DFT-r2SCAN predicts that Sc$_{2}$CoNi$_{3}$ (R$\bar{3}$m) has a saturation magnetization of 0.18 T and a spin polarisation P(E$_{F}$) of -16 %.
DFT-r2SCAN gives Na$_{2}$Ca$_{2}$OsO$_{6}$ (C2/m) a splitting between the top valence band and the next same-spin band of 0.05 eV.
DFT-r2SCAN gives scheelite-type LiBiF$_{4}$ a Bi quadrupolar coupling constant C$_{Q}$ (absolute value) of 32.0 MHz, a highest zero-field quadrupole resonance frequency of the Bi nuclei of 5.34 MHz, a principal EFG component V$_{zz}$ at the F site of -5.08 ×10²¹ V/m² and a F-site field-gradient asymmetry parameter of 0.61.
r2SCAN+rVV10 gives zirconium monotelluride (P4/nmm) (remark: metallic, and in good metals electrons carry most of the heat) a bulk-to-shear modulus ratio of 1.40, a longitudinal acoustic velocity of 3.80 km s⁻¹, a transverse acoustic velocity of 2.30 km s⁻¹, an average sound speed v$_{avg}$ of 2.54 km s⁻¹, a Debye characteristic temperature of 258 K and a minimum lattice thermal conductivity of 0.54 W/m-K.